Calculated properties

When a shorted capacitor of polar (Pca21) ZrO2 (111) between Ru(0001) electrodes (6 cation planes thick, hcp Ru strained to fit the film, abrupt single-domain model, polarization counted from cubic fluorite, with 1 O removed for each outermost cation at its top interface, polarized toward the top interface, at the interface that the polarization points away from) is calculated with r2SCAN+rVV10 (remark: not checked against measurements), the interfacial separation (outermost film cations to first electrode plane) is 2.86 Å, the vertical buckling in the electrode's terminating layer at the interface is 0.15 Å, the electrode Bader charge (half nearest the interface) is 1.13 e/nm², the ⟨q$_{Bader}$⟩ of the film's outermost O atoms is -1.25 e and the maximum vertical offset Δz of the film's O from its outermost cations (positive toward the electrode) is 0.95 Å.

We ran ωB97M-V//ωB97X-D3(BJ) on the reactant complex of the gas-phase protolysis ScCp2Cl + CH3CH2OH → Sc(CH3CH2O)Cp2 + HCl (spin multiplicity 1) (remark: not checked against measurements) and found that its enthalpy relative to the separated reactants at 298 K is -84.4 kJ/mol.

When the band of the Si-O stretch of O bonded to Hf and Si (mixed with the Hf-O stretch of O bonded to Hf and Si; one mode per cell) at the reacting site after the step O-HfCl3* + H2 → O-HfHCl2* + HCl (earlier: HfCl4 binds at O-H and loses Cl as HCl) on OH-terminated α-cristobalite SiO$_2$(101) with 4.9 single Si-OH groups per nm² (slab model with a cell area of 1.6 nm²) is calculated with HSE06-D3(BJ) (remark: such values missed their lab check in r2SCAN+rVV10; the product may have lower forms), the vibrational frequency in the harmonic approximation is 1037 cm⁻¹.

When a substitutional Y impurity at the Hf site next to a substitutional Mg impurity at the Hf site in m-HfO$_2$ (charge 0, spin 1/2, about C1 symmetry, nucleus: Hf with 7 O at 2.09 to 2.26 Å, 3.1 Å from the atom with the most spin) is calculated with HSE06, the Voronoi atomic spin population ρ is -0.005 electrons and the d-projected spin magnetization within the atom's PAW sphere is -0.005 electrons.

We ran r²SCAN on a substitutional Ge impurity at the Si site next to a substitutional C impurity at the Si site in β-Si$_3$N$_4$ (lowest-energy configuration for each charge state) (remark: not checked against measurements) and found that its relaxation volume of the defect with charge 0 is -6.9 Å³, its slope of the defect formation energy versus biaxial strain in the (001) plane (tensile positive) for charge state 0 is 168 meV/%, its strain derivative of the defect formation energy for uniaxial stress along [100] (tensile strain positive), charge state 0, minimum over defect orientations is 34 meV/% and its rate of change of the formation energy with uniaxial-stress tensile strain along [100], q = 0, highest value over orientations is 61 meV/%.

We ran r2SCAN+rVV10//rev-vdW-DF2 on the reaction Mo(N(CH3)2)4* → Mo(CH3NCH2)(N(CH3)2)3* + H* on Mo(321) precovered with 3.0 N(CH3)2 per nm² (periodic surface cell of 1.67 square nanometres) (remark: the same calculation in rev-vdW-DF2 missed its lab check on clean surfaces' barriers) and found that its activation barrier relative to the adsorbed reactant is 0.51 eV, its transition-state energy relative to the gas-phase reactant is -1.99 eV and its ΔE$_{TS}$ relative to the clean surface (gas-phase reference for both) is 2.28 eV.

When interstitial Rh in wurtzite GaN (P63mc) (charge +1, spin 1, about C3v symmetry, nucleus: N with 4 Ga at 1.92 to 2.13 Å and 1 Rh at 2.22 Å, 2.22 Å from the atom with the most spin, mean of 3 alike) is calculated with HSE06, the ¹⁴N HFC principal value A$_{ii}$ (lowest in magnitude) is 10.8 MHz, the principal component of A(¹⁴N) with the second-largest magnitude is 11.1 MHz, the ¹⁴N hyperfine A-tensor eigenvalue with the largest absolute value is 16.2 MHz and the core spin-polarisation contribution to the ¹⁴N Fermi contact term is -1.15 MHz.

When an unsupported (112) film with a thickness of 1.81 nm, made of tetragonal As1 Nb1 (I4$_1$md) ([1$\bar{1}$0] transport at 300 K, 16 atomic planes, top and bottom surfaces differ, upper one terminated by Nb) is calculated with r²SCAN (remark: not checked against measurements; magnetic here, unlike the bulk, perhaps spuriously; functionals differ widely on its moments; another spin state competes; the density wasn't fully converged), the ballistic conductance divided by width (G$_b$/W) is 2.43 G₀/nm, the G$_{ballistic}$/A is 0.104 ×10¹⁵ S/m², the ballistic conductance per unit area relative to bulk is 1.85, the σ/σ$_{bulk}$ in the constant relaxation time approximation with τ = τ$_{bulk}$ is 0.501 and the percentage of ballistic conductance carried by majority-spin electrons is 60 %.

We ran optB88-vdW//rev-vdW-DF2 on the reaction Al(CH3)2Cl* → Al(CH3)Cl* + CH3* on Al-terminated θ-CuAl2(001) precovered with 2.2 Me-amd per nm² (1.83 nm² cell, Me-amd: N,N'-dimethylacetamidinate) (remark: the same calculation in rev-vdW-DF2 missed its lab check on clean surfaces' barriers; the layer has a lower arrangement that the search missed; the barrier may be too high, as the path starts above the reactants' lowest state; counts from the reactant's rearranged layer; the top may be too high, as its layer is in a higher form than the reactant's; the clean surface's cell may differ in width) and found that its ΔE$_{TS}$ relative to the clean surface (gas-phase reference for both) is 0.45 eV.

When Ga on Al's site next to interstitial N in wurtzite AlN (P63mc) (in its lowest form at each charge) is calculated with HSE06 (remark: not checked against measurements), the (+3/+2) defect level above the top of the valence band is 0.22 eV, the pressure dependence of the (+3/+2) level above E$_V$, d(E$_T$ − E$_V$)/dP is -14 meV/GPa and the linear pressure coefficient of E$_{CBM}$ − ε(+3/+2) is 58 meV/GPa.

We ran r2SCAN with semicore states on an O atom (bonded to 2 Ga and 1 Zn at 1.86 to 2.04 Å) in amorphous GaZnO_x (Ga/Zn = 1/5) (melt-quench model no. 6, without defects) (remark: such values missed their lab check; a learned potential made the glass) and found that its ¹⁷O quadrupole coupling C_Q (eQV_zz/h) is 4.31 MHz.

When an As_2O≡Ga• centre near the interface of Al$_2$O$_3$ on Ga-terminated GaAs(001) (0.8 Å into the GaAs from interface 1, the upper cation-terminated (001) face of GaAs against Al2O3, total charge 0, reaction: among the atoms of Ga-H + HF, a step that breaks Ga-H, Al-O, Al-O, O-Al and F-H and forms Ga-O, O-Al, O-Al, Al-F, Al-F, Al-O, Al-O and H-H) is calculated with r²SCAN (remark: one path at one site in one model; a more direct path may be much lower; not checked against measurements), the E$_{TS}$ − [E(neutral passivated site) + E(HF, gas)] is 0.79 eV.